First-principles data

Calculations on a slab cut parallel to the (100) plane of Pt2Pd3Zn2 (about 13 Å thick (on the ordered crystal's own axes), with Cu for the outermost Pd) with PBEsol yield a mean distance to the nearest neighbour of 2.589 Å, a height between the outermost atoms of 11.77 Å and a distance from a replaced site to the nearest atom of the rest of the film of 2.523 Å.
Calculations on the (100) surface of SrPd2P4 (I4/mmm) (10.3 Å film) with r²SCAN yield a mean distance to the nearest neighbour of 2.357 Å, a distance between the film's outermost nuclei of 10.14 Å and a shortest distance between two atoms of 2.181 Å.
Calculations on the (11-20) surface of Au3Ag2In (P-6m2) (5.9 Å film) with r²SCAN yield a mean distance to the nearest neighbour of 2.699 Å, a distance between the film's outermost nuclei of 5.487 Å and a shortest distance between two atoms of 2.605 Å.
Calculations on the (100) surface of ordered Ga0.2Al0.8N (I-4) (3.5 Å film) with HSE06 yield a mean distance to the nearest neighbour of 1.802 Å, a distance between the film's outermost nuclei of 2.373 Å and a shortest distance between two atoms of 1.726 Å.
Calculations on a (110) film of PdCuZnAl (about 11 Å thick, with In for the outermost Al) with PBEsol yield a mean distance to the nearest neighbour of 2.540 Å, a height between the outermost atoms of 9.259 Å and a distance from a replaced site to the nearest atom of the rest of the film of 2.661 Å.
Calculations on the (100) surface of SrCo2GeN (Cmcm) (3.9 Å film) with r²SCAN yield a mean distance to the nearest neighbour of 2.004 Å, a distance between the film's outermost nuclei of 2.551 Å and a shortest distance between two atoms of 1.666 Å.
Calculations on the (100) surface of WSi2C3 (Imm2) (4.6 Å film) with r²SCAN yield a mean distance to the nearest neighbour of 1.854 Å, a distance between the film's outermost nuclei of 3.252 Å and a shortest distance between two atoms of 1.802 Å.
With r²SCAN, we obtain for the (101) surface of Sc4AgZn (P4/mmm) (9.4 Å film) a mean distance to the nearest neighbour of 2.900 Å, a distance between the film's outermost nuclei of 8.326 Å and a shortest distance between two atoms of 2.814 Å.
Calculations on the (11-20) surface of BaCaAu2As2 (P-3m1) (4.5 Å film) with PBEsol yield a mean distance to the nearest neighbour of 2.676 Å, a distance between the film's outermost nuclei of 2.420 Å and a shortest distance between two atoms of 2.505 Å.
With r²SCAN, we obtain for the (001) surface of Mg2PdAu8 (C2/m) (6.2 Å film) a mean distance to the nearest neighbour of 2.752 Å, a distance between the film's outermost nuclei of 5.269 Å and a shortest distance between two atoms of 2.704 Å.
With r²SCAN, we obtain for the (110) surface of BaYIn2 (P4/mmm) (11.0 Å film) a mean distance to the nearest neighbour of 3.262 Å, a distance between the film's outermost nuclei of 9.315 Å and a shortest distance between two atoms of 3.021 Å.
With PBEsol, we obtain for the (100) surface of AuSn5P4 (I4/mmm) (5.9 Å film) a mean distance to the nearest neighbour of 2.706 Å and a shortest distance between two atoms of 2.678 Å.
Calculations on the (110) surface of Cu4Zn4Al (I4/mmm) (11.0 Å film) with r²SCAN yield a mean distance to the nearest neighbour of 2.540 Å, a distance between the film's outermost nuclei of 9.406 Å and a shortest distance between two atoms of 2.498 Å.
With r²SCAN, we obtain for the (100) surface of SrAu2ZnSn (I-4m2) (4.4 Å film) a mean distance to the nearest neighbour of 2.730 Å, a distance between the film's outermost nuclei of 3.287 Å and a shortest distance between two atoms of 2.577 Å.
Calculations on the (11-20) surface of In4NP3 (P3m1) (8.0 Å film) with r²SCAN yield a mean distance to the nearest neighbour of 2.362 Å, a distance between the film's outermost nuclei of 6.877 Å and a shortest distance between two atoms of 2.054 Å.
With r²SCAN, we obtain for the (11-20) surface of AlBAs2 (R3m) (5.5 Å film) a mean distance to the nearest neighbour of 2.137 Å, a distance between the film's outermost nuclei of 4.636 Å and a shortest distance between two atoms of 1.719 Å.
With PBEsol, we obtain for the (100) surface of Zr3Cr2N5 (C2/m) (4.4 Å film) a mean distance to the nearest neighbour of 1.940 Å, a distance between the film's outermost nuclei of 3.509 Å and a shortest distance between two atoms of 1.779 Å.
Calculations on the (110) surface of Cs2Pd3S4 (Fmmm) (5.4 Å film) with r²SCAN yield a mean distance to the nearest neighbour of 2.539 Å, a distance between the film's outermost nuclei of 5.746 Å and a shortest distance between two atoms of 2.232 Å.
With r²SCAN, we obtain for the (010) surface of AgCuNiSn (P21/m) (8.6 Å film) a mean distance to the nearest neighbour of 2.593 Å, a distance between the film's outermost nuclei of 7.141 Å and a shortest distance between two atoms of 2.483 Å.
Calculations on the (11-20) surface of Ag6Al (R-3) (11.3 Å film) with r²SCAN yield a mean distance to the nearest neighbour of 2.775 Å, a distance between the film's outermost nuclei of 10.46 Å and a shortest distance between two atoms of 2.732 Å.
With r²SCAN, we obtain for the (001) surface of Zn2WO4 (C2/c) (8.7 Å film) a mean distance to the nearest neighbour of 1.858 Å, a distance between the film's outermost nuclei of 7.521 Å and a shortest distance between two atoms of 1.759 Å.
With r²SCAN, we obtain for the (010) surface of La5Ag4 (C2/m) (4.0 Å film) a mean distance to the nearest neighbour of 3.037 Å, a distance between the film's outermost nuclei of 2.831 Å and a shortest distance between two atoms of 2.921 Å.
With r²SCAN, we obtain for the (0001) surface of IrZnIn2 (P63/mmc) (8.6 Å film) a mean distance to the nearest neighbour of 2.693 Å, a distance between the film's outermost nuclei of 7.111 Å and a shortest distance between two atoms of 2.578 Å.
Calculations on the (100) surface of HfTi4MoN6 (C2/m) (9.1 Å film) with r²SCAN yield a mean distance to the nearest neighbour of 2.042 Å, a distance between the film's outermost nuclei of 7.675 Å and a shortest distance between two atoms of 1.916 Å.